First-principles data

Compound	Space group	System	Theory	Remark	Nuclear quadrupole coupling constant of ¹⁷O [MHz]	Voronoi spin population of the atom [electrons]
HfO2	Pca21	Si on Hf's site, charge +1, spin 1/2, about C1 symmetry, nucleus: O with 1 Si at 1.78 Å and 2 Hf at 2.48 to 2.72 Å, with the most spin	r2SCAN on HSE06 geometries	the electron may be partly the host's own	-9.91	0.674